Calculated properties

Within GGA-PBE, the (010) surface of TiW [Cmmm] (6.8 Å film) is found to have a N(E) within ~0.2 eV of EF of 1.538 states/eV per atom. A nanosheet of tetragonal SnBaF4 (1 layer thick) was studied in r²SCAN+D3(BJ), where its ΔEf equals -3.4 eV per atom. A Ni-for-Al substitution (NiAl) in CuPt-ordered Ga0.5Al0.5As (substitution level 1/7) was studied in HSE (remark: doubtful), where its total spin moment ms of the cell equals 3 μ_B. A neutral Ti monovacancy (VTi) (site 1 of 3) in Ti4CN3 [#47] (32-atom cell, chemical potentials of the pure elements) was studied in PET-OMAD-S (machine-learned potential), where its E_form equals 5.1 eV. A Zn-for-Na substitution (ZnNa) in ordered Na0.5Li0.5Ta0.5Nb0.5O3 [#146] (substitution level 1/4) was studied in GGA-PBE, where its cell parameter a equals 5.352 Å, its lattice constant c equals 13.89 Å, its ⟨dNN⟩ (dopant site, 6-fold coordination) equals 2.256 Å and its ΔV_atom/V_atom equals -1.733 %. Within optB88-vdW, a (10-10)-oriented Sn6CuAu5 surface [#164] (thickness t = 11.4 Å) is found to have a work function Φ of 4.3 eV. Within HSE, a neutral S monovacancy (VS) (next to 4 Cd) in HgCd2S2Se [#156] (24-site supercell) is found to have a calculated largest spacing between adjacent energy levels near the Fermi level of 1.110 eV and a calculated gap between the highest occupied and lowest unoccupied levels of 1.110 eV. Within HSE06@PBE, a (001)-oriented RbF surface [#225] (thickness t = 8.2 Å) is found to have a calculated electronic band gap of 6.8 eV. When bulk RbF (rock salt, Fm-3m) is measured, the band gap is 10.3 eV (mostly low-temperature values).